Simulation summary

In-Ga-Zn oxide (amorphous, 3:1:1 metal atomic ratio), O atom (neighbours Zn at 1.96 Å (which has 4 O), Zn at 1.98 Å (5 O), Zn at 2.11 Å (4 O), In at 2.14 Å (5 O); 2.5 Å from the defect) at interstitial H (charge -1; as H on metal; nearest metals Ga at 1.7 Å, In at 1.8 Å, Zn at 2.7 Å, In at 3.2 Å and In at 3.3 Å) | LAK ΔSCF on r2SCAN geometries (remark: not checked against measurements; a learned potential made the glass; usually not the lowest form at this charge; without the cell's charged background, about 0.2 eV higher per unit of positive charge) | core-level O 1s binding-energy shift (relative to its element's mean in the defect-free film): -0.69 eV
In-Ga-Zn oxide (amorphous, 5:1:3 metal atomic ratio), O atom (neighbours Zn at 1.92 Å (which has 4 O), In at 2.12 Å (6 O), In at 2.17 Å (6 O); 2.61 Å from the defect) at interstitial H (charge -1; as H on metal; nearest metals Zn at 1.7 Å, In at 1.7 Å, Zn at 2.5 Å, In at 3.1 Å and In at 3.3 Å) | r2SCAN ΔSCF (remark: not checked against measurements; a learned potential made the glass; usually not the lowest form at this charge; without the cell's charged background, about 0.2 eV higher per unit of positive charge) | core-level O 1s binding-energy shift (relative to its element's mean in the defect-free film): -0.94 eV
W(110)-(2×1)-O (θ = 1/2, 3-fold hollow sites), surface W atom (bonded to O and 10 W; 1.2 Å below the surface's top heavy atom; one of 8 alike) | r2SCAN on r2SCAN+rVV10 geometries | Bader charge of W (ground state): 0.38 e | Bader charge of W (with the core hole, counting its charge): -0.17 e
polar Pca2₁ phase of Hf$_{0.5}$Zr$_{0.5}$O$_{2}$ with 6.25 cat.% Y and compensating vacancies on 1.56% of O sites, biaxially strained (-3%) (001) film, one Hf$_{15}$Zr$_{15}$Y$_{2}$O$_{63}$ special quasi-random supercell, monodomain state, direction 1 the long axis and direction 3 the polar axis, with P measured from fluorite | r2SCAN+rVV10 (remark: not checked against measurements) | piezoelectric constant e31: -0.34 C/m² | piezoelectric constant e32: -1.91 C/m² | piezoelectric constant e15: 0.09 C/m² | piezoelectric constant e24: 0.85 C/m²
a-InGaZnO$_{4}$ obtained at a quenching rate of 3 K ps⁻¹, O atom (bonded to 1 In, 1 Ga and 2 Zn at 1.90 to 2.25 Å), pristine, quenched model 2 | HSE06 on r2SCAN geometries (remark: such values missed their lab check; a learned potential made the glass) | quadrupole coupling C_Q of ¹⁷O: -2.51 MHz
α-silicon nitride, Se$_{\mathrm{N}}$, substitutional on Wyckoff letter c (multiplicity 6), silicon coordination number 3, mean neighbour distance 1.73 Å | G₀W₀@r2SCAN + r2SCAN relaxation energies (remark: an unsure finite-size correction; a charge may not be stable; the host's gap may be too narrow; not converged with the cell's size; not checked against measurements) | transition level above valence band (-2/-3): 5.31 eV
V_O in TaN(001)/a-HfO$_{2}$/TaN(001) with 4.8 additional O/nm², 2.0 angstrom from the electrode's outer atomic plane at interface no. 1, bonding partners 2 Hf and 1 Ta, 8.0×10¹³ per square centimetre | LAK (remark: one site in one model; includes another atom's leaving its site; only metastable here; only its sign was checked against measurements) | shift of the electron barrier (positive if the effective work function rises): -0.04 eV
Li$_{2}$La$_{2}$Ge$_{3}$ [Cmcm, no. 63], r2SCAN-optimized geometry with lattice parameters a < c < b | r2SCAN with spin–orbit coupling + Boltzmann transport with a constant relaxation time (remark: the same calculation in r2SCAN missed its lab check on Hall coefficients for a constant mean free path; a component's sign depends on the scattering that is assumed; so anisotropic that a polycrystal's value can lie far from the mean) | ordinary weak-field Hall coefficient at 295 K (negative if electron-like) (field along a): 2.43 ×10⁻¹⁰ m³/C | ordinary weak-field Hall coefficient at 295 K (negative if electron-like) (field along b): 30.3 ×10⁻¹⁰ m³/C | ordinary weak-field Hall coefficient at 295 K (negative if electron-like) (field along c): 60.1 ×10⁻¹⁰ m³/C | ordinary weak-field Hall coefficient at 295 K (negative if electron-like) (averaged over directions): 30.9 ×10⁻¹⁰ m³/C
Sb-substituted wurtzite AlN (16.7% cation-site substitution), stress-free, Al$_{40}$Sb$_{8}$N$_{48}$ SQS supercell, one configuration | DFT-PBEsol (remark: the gap is narrow, which makes responses unsure) | static permittivity perpendicular to c (at fixed strain): 16.76 | static permittivity along c (at fixed strain): 21.01
interstitial O in amorphous In-Ga-O with an In/Ga atomic ratio of 1/1, charge 0, as a peroxide ion, with O bonded to Ga at 1.97 Å, In at 2.23 Å, In at 2.53 Å, and O bonded to Ga at 1.85 Å, In at 2.34 Å | DFT-r2SCAN (remark: a learned potential made the glass) | O-O bond length: 1.484 Å | highest harmonic wavenumber of the defect's atoms, with the host held: 884 cm-1 | mean Bader charge of that O: -0.72 e
CH3CH2CH2CH3 adsorbed on Si-terminated CoSi2(111) | rev-vdW-DF2 (remark: this method missed its lab check) | adsorption energy (negative if bound): -0.36 eV | formation energy (against CH4(g) and H2(g)): 1.59 eV
(0001) surface of fluorinated α-Al$_{2}$O$_{3}$, 15.3 F atoms/nm², ligand transfer F* + BCl3 → Cl* + BFCl2, which hands Cl to a top Al atom (originally bonded to 3 O and 3 F; already with 1 Cl in place of as many F), surface unit cell of 1.37 nm² | ωB97M-V//r2SCAN+rVV10 (remark: not checked against measurements) | adsorption energy before reaction (negative if bound): -0.36 eV | reaction energy (from the separated reactants to the separated products, in the surface's lowest form found): 0.63 eV
SiO$_{2}$(101) surface (α-cristobalite) bearing 4.9 OH/nm² as single silanols, reaction O-H* + Hf(MeCp)2Me(OMe) → O-Hf(MeCp)2Me* + MeOH (first ligand exchange), surface cell area 1.63 nm² | ωB97M-V//r2SCAN+rVV10 (remark: not checked against measurements) | adsorption energy before reaction (negative if bound): -1.18 eV | reaction energy (from the separated reactants to the separated products): -0.81 eV | reaction energy (from the separated reactants to the separated products, at the best site found): -0.94 eV | reaction energy (from the separated reactants to the adsorbed products, before desorption): -1.50 eV | desorption energy of the gaseous product: 0.69 eV
MoO$_{2}$Br···SiBrCl$_{3}$ product complex formed by gas-phase abstraction from MoO$_{2}$Br$_{2}$ by SiCl$_{3}$, in the doublet electronic state | r2SCAN-D4//ωB97X-D3(BJ) (remark: not checked against measurements) | enthalpy at 298 K relative to the separated reactants: -35.1 kJ/mol
SiClI$_{3}$(ads) → SiClI$_{2}$(ads) + I(ads) on hexagonal MoSi$_{2}$(10-11) (Si termination) | harmonic transition-state theory on r2SCAN+rVV10//rev-vdW-DF2 (remark: the same calculation in rev-vdW-DF2 missed its lab check on barriers; the saddle has no imaginary mode on a rigid slab) | log10 of the forward rate constant in s⁻¹ (200 °C): 9.0 | log10 of the forward rate constant in s⁻¹ (300 °C): 9.7 | log10 of the forward rate constant in s⁻¹ (400 °C): 10.1 | log10 of the reaction probability per collision from the gas (300 °C): -1.9
calcium–ruthenium neutral-atom pair in isolation, spin treatment: unrestricted, state: lowest found | scalar-relativistic r2SCAN | net number of unpaired spins (1.2 Å apart): 0.00 | net number of unpaired spins (1.3 Å apart): 0.00 | net number of unpaired spins (1.4 Å apart): 0.00 | net number of unpaired spins (1.5 Å apart): 0.00 | net number of unpaired spins (1.6 Å apart): 0.00 | net number of unpaired spins (1.8 Å apart): 2
gaseous RuF2(CO), name: carbonyldifluororuthenium | r2SCAN-D4//ωB97X-D3(BJ) (remark: the singlet is spin-contaminated, so the true gap may differ much) | electronic energy of the singlet relative to the triplet: 0.17 eV
In$_{2}$O$_{3}$ with an amorphous structure, O atom (neighbours In at 2.15 Å (which has 5 O), In at 2.16 Å (6 O), In at 2.31 Å (6 O), In at 2.37 Å (5 O); 2.53 Å from the defect) at interstitial H (charge -1; as H on metal; nearest metals In at 1.9 Å, In at 2.0 Å, In at 2.9 Å, In at 3.0 Å and In at 3.2 Å) | r2SCAN ΔSCF (remark: not checked against measurements; a learned potential made the glass; usually not the lowest form at this charge; without the cell's charged background, about 0.2 eV higher per unit of positive charge) | core-level O 1s binding-energy shift (relative to its element's mean in the defect-free film): -0.58 eV
[Cu(C$_{3}$H$_{10}$N$_{2}$)(H$_{2}$O)]⁺ in aqueous solution, distorted trigonal planar, singlet, ligand bound by 2 amine N; ligand, in any protonation state: 1,3-diaminopropane | B3LYP-D4/C-PCM with no outer waters | bond length from Cu to the ligand's amine N: 2.052 Å | bond length from Cu to water: 2.045 Å
AlBr2 adsorbed on Al-terminated γ-TiAl(110) | optB88-vdW//rev-vdW-DF2 (remark: the same calculation in rev-vdW-DF2 missed its lab check) | formation energy (against Al(s), HBr(g) and H2(g)): -3.82 eV
formation of cyclo[CCH(O)CHCHCHCH]* and H* from cyclo[CCH(O)CHCH$_{2}$CHCH]* on the Ir(211) facet | harmonic transition-state theory on r2SCAN+rVV10//rev-vdW-DF2 (remark: the same calculation in rev-vdW-DF2 missed its lab check on barriers) | log10 of the forward rate constant in s⁻¹ (200 °C): 8.4 | log10 of the forward rate constant in s⁻¹ (300 °C): 9.3 | log10 of the forward rate constant in s⁻¹ (400 °C): 9.9 | log10 of the backward rate constant in s⁻¹ (300 °C, per site at unit coverages): 4.2
a (111) superlattice of perovskite SrTiO3 and BaTiO3, 3 and 1 cation planes in turn, stress-free, space group Cm, pseudocubic axes a ≤ b ≤ c, single domain at 0 K and fixed strain | r2SCAN+rVV10 with PBEsol's Born charges and ε∞ (remark: this method missed its lab check; functionals disagree over twofold along one direction; the cell is polar, so this may be a frozen ferroelectric's response; omits the quantum motion that keeps real SrTiO3 non-polar) | lowest principal static permittivity: 109 | middle principal static permittivity: 215 | highest principal static permittivity: 291
gas-phase dissociative electron attachment e⁻ + SeH(SMe) → Se(SMe) + H⁻ | CCSD(T)//ωB97X-D3(BJ) (remark: not checked against measurements) | thermochemical threshold energy at 0 K: 2.06 eV
bare Mo(110), reaction MoCl5 → MoCl5* (between the inhibitors) at a full inhibitor layer of 1-hexyne (bound by BuCCH → C6H9* + ½ H2; 5.9 per nm²), less one molecule per cell,, 1.54 nm² cell | optB88-vdW//r2SCAN+rVV10 (remark: not checked against measurements; the adsorbed precursor is ionized, so this holds only at about one per cell; the top may be a constrained point on the way into the layer) | activation barrier (from the adsorbed state): 0.69 eV
TaF$_{4}$* dissociation to TaF$_{3}$* + F* over ε-TaN(10-11) with N termination | harmonic transition-state theory on rev-vdW-DF2 (remark: this method missed its lab check on barriers) | log10 of the forward rate constant in s⁻¹ (200 °C): 8.5 | log10 of the forward rate constant in s⁻¹ (300 °C): 9.4 | log10 of the forward rate constant in s⁻¹ (400 °C): 10.0 | log10 of the backward rate constant in s⁻¹ (300 °C, per site at unit coverages): 3.6
post-reaction complex of the ligand exchange TiCl$_{4}$ + Al(C$_{2}$H$_{5}$)$_{3}$ → Ti(C$_{2}$H$_{5}$)Cl$_{3}$ + Al(C$_{2}$H$_{5}$)$_{2}$Cl in the gas phase, in the singlet electronic state | ωB97X-D3(BJ) | entropy at 298 K and 1 bar relative to the separated reactants: -164.3 J/(mol K) | Cl-Al distance (additional bond between the two reactants): 2.28 Å | Cl-Al Mayer bond order (additional bond between the two reactants): 0.61 | total Hirshfeld charge on the first reactant's atoms: -0.07 e
amorphous indium-zinc oxide (1:3 In:Zn), O atom (neighbours Zn at 1.97 Å (which has 4 O), Zn at 2.00 Å (4 O), In at 2.08 Å (5 O), In at 2.37 Å (5 O); 2.54 Å from the defect) at an O vacancy holding two H (charge 0; as two H on metals; the missing O was bonded to 3 In and 1 Zn; nearest metals In at 2.1 Å, Zn at 2.1 Å, In at 2.2 Å, In at 2.6 Å and Zn at 2.9 Å) | r2SCAN ΔSCF (remark: not checked against measurements; a learned potential made the glass) | core-level O 1s binding-energy shift (relative to its element's mean in the defect-free film): 0.03 eV
shorted capacitor of wurtzite Al0.67Sc0.33N (0001) on Pt(111) and under Al(111), 8 cation planes thick, ordered alloy with zigzag chains of the rarer cation, fcc Pt and fcc Al strained to fit the film, abrupt single-domain model, polarized away from the top interface | TASK on r2SCAN+rVV10 geometries (remark: not checked against measurements; an electrode reconstructed) | out-of-plane electric field in the film (negative if it opposes the polarization): 7.7 MV/cm
Cu [Fm-3m], Si-Si pair (Si on Cu's site), 108-site supercell, 4.40 Å apart, on lattice sites 4.37 Å apart, sharing 2 host neighbours | DFT-r2SCAN | change in the relaxation volume on pairing: -0.2 Å³ | largest displacement of a host atom: 0.03 Å | Bader charge of Si: 0.10 e | shortest Si-Cu distance: 2.50 Å | displacement of Si off the lattice site: 0.02 Å
isolated TiO$_{2}$(112) slab of 6 cation layers cleaved from bulk anatase (I41/amd), after adsorption of 4 H$_{2}$O per 29 Å² on each of the two surfaces | one-shot HSE06 on r2SCAN+rVV10 orbitals and geometries (remark: this method missed its lab check; some molecules are loosely bound and turn easily; sensitive to the arrangement of H; the k-mesh can miss a band edge) | ionisation energy (from the bulk band edge, mean of both faces): 7.96 eV
wurtzite aluminum nitride [P6$_{3}$mc, no. 186], H$_{\mathrm{i}}$-Vac$_{\mathrm{Al}}$, -1 charge state, S = 1/2, symmetry close to Cs | PBEsol on HSE06 geometries | net spin on all the Al atoms: 0.03 electrons | net spin on all the H atoms: 0.01 electrons | net spin on all the N atoms: 0.97 electrons
an isolated pair of neutral Li and Zn atoms, lowest electronic state found, relative to the separate atoms | scalar-relativistic PBE0 (remark: not checked against measurements) | interaction energy (1.3 Å apart): 7.111 eV | interaction energy (1.4 Å apart): 5.258 eV | interaction energy (1.5 Å apart): 3.900 eV | interaction energy (1.6 Å apart): 2.898 eV | interaction energy (1.8 Å apart): 1.627 eV | interaction energy (2 Å apart): 0.766 eV